First-principles data

Compound, System, Functional, Remark, Result
surface reaction CH₃CH₂I(ads) → CH₂CH₂I(ads) + H(ads) on Ir(111) precovered with 1.9 ethylcyclopentadienyl groups per nm², simulation cell of 1.61 nm² in the surface plane, harmonic transition-state theory on RPBE//rev-vdW-DF2, further bonds break past the saddle, "log10 of the rate constant of the forward reaction in s⁻¹ at 200 °C 8.9; log10 of the rate constant of the forward reaction in s⁻¹ at 300 °C 9.6; log10 of the rate constant of the forward reaction in s⁻¹ at 400 °C 10.1; log10 of the reverse rate constant in s⁻¹ at 300 °C, per site at unit coverages 10.2"
reaction Cu(cyclo[CH2CH2CHCHCH2CHCHCH])* → Cu* + cyclo[CH2CH2CHCHCH2CHCHCH]* on Al/Cu-terminated θ-CuAl2(101), -, harmonic transition-state theory on rev-vdW-DF2, this method missed its lab check on barriers; the saddle has no imaginary mode on a rigid slab; the surface itself rearranges, "log10 of the rate constant of the forward reaction in s⁻¹ at 200 °C 6.5; log10 of the rate constant of the forward reaction in s⁻¹ at 300 °C 7.4; log10 of the rate constant of the forward reaction in s⁻¹ at 400 °C 8.1; log10 of the reverse rate constant in s⁻¹ at 300 °C, per site at unit coverages 7.7"
reaction CH₃OH* → CH₂OH* + H* on Ru(101̄5) precovered with 2.2 TMM per nm², "1.35 nm² cell, tmm: trimethylenemethane", harmonic transition-state theory on r2SCAN+rVV10//rev-vdW-DF2, "the same calculation in rev-vdW-DF2 missed its lab check on clean surfaces' barriers; the layer rearranges into a lower form than its reference; the layer has a lower arrangement that the search missed; the barrier may be far too high, as the path may not begin at the reactant's lowest pose; counts from the reactant's rearranged layer; the top may be too high, as its layer is in a higher form than the reactant's; the search may have missed a lower arrangement of the layer", "log10 of the rate constant of the forward reaction in s⁻¹ at 200 °C 6.2; log10 of the rate constant of the forward reaction in s⁻¹ at 300 °C 7.2; log10 of the rate constant of the forward reaction in s⁻¹ at 400 °C 7.8; log10 of the reverse rate constant in s⁻¹ at 300 °C, per site at unit coverages 3.0"
"bond-breaking step CH₃CH₂I* → CH₃CHI* + H* on chlorine-precovered rhodium (111), 6.0 Cl nm⁻²", simulation cell of 1.01 nm² in the surface plane, harmonic transition-state theory on optB88-vdW//rev-vdW-DF2, the same calculation in rev-vdW-DF2 missed its lab check on clean surfaces' barriers, "log10 of the rate constant of the forward reaction in s⁻¹ at 200 °C 2.2; log10 of the rate constant of the forward reaction in s⁻¹ at 300 °C 4.0; log10 of the rate constant of the forward reaction in s⁻¹ at 400 °C 5.2; log10 of the reverse rate constant in s⁻¹ at 300 °C, per site at unit coverages 7.5"
(CH₃)₃CNH₂(ads) → (CH₃)₃CNH(ads) + H(ads) on Mo(110) at a NH precoverage of 10.7 nm⁻², simulation cell of 1.12 nm² in the surface plane, harmonic transition-state theory on optB88-vdW//rev-vdW-DF2, "the same calculation in rev-vdW-DF2 missed its lab check on clean surfaces' barriers; may be too fast, as any rise to the separated fragments isn't counted", "log10 of the rate constant of the forward reaction in s⁻¹ at 200 °C 1.9; log10 of the rate constant of the forward reaction in s⁻¹ at 300 °C 3.9; log10 of the rate constant of the forward reaction in s⁻¹ at 400 °C 5.3; log10 of the reactive sticking probability at 300 °C, assuming no blocking by the layer -7.6"
elementary step CH₂CHCH₂* + * → CH₂CHCH* + H* on NiAl(100) with Al termination, -, harmonic transition-state theory on rev-vdW-DF2, this method missed its lab check on barriers, "log10 of the rate constant of the forward reaction in s⁻¹ at 200 °C 1.6; log10 of the rate constant of the forward reaction in s⁻¹ at 300 °C 3.7; log10 of the rate constant of the forward reaction in s⁻¹ at 400 °C 5.2; log10 of the reverse rate constant in s⁻¹ at 300 °C, per site at unit coverages 2.6"
the reaction H2* + F* → HF* + H* on Si-terminated HfSi(210) (axes b < c < a), -, harmonic transition-state theory on r2SCAN+rVV10//rev-vdW-DF2, the same calculation in rev-vdW-DF2 missed its lab check on barriers, "common logarithm of the rate constant of the forward reaction in s⁻¹ per site, at 200 °C and unit coverages -5.0; common logarithm of the rate constant of the forward reaction in s⁻¹ per site, at 300 °C and unit coverages -2.0; common logarithm of the rate constant of the forward reaction in s⁻¹ per site, at 400 °C and unit coverages 0.1; log10 of the reverse rate constant in s⁻¹ at 300 °C, per site at unit coverages 9.5"
reaction HfCp2NCl* → HfCp2N* + Cl* on Hf/N-terminated HfN(100), -, harmonic transition-state theory on RPBE//rev-vdW-DF2, -, log10 of the rate constant of the forward reaction in s⁻¹ at 200 °C 0.1; log10 of the rate constant of the forward reaction in s⁻¹ at 300 °C 2.3; log10 of the rate constant of the forward reaction in s⁻¹ at 400 °C 3.9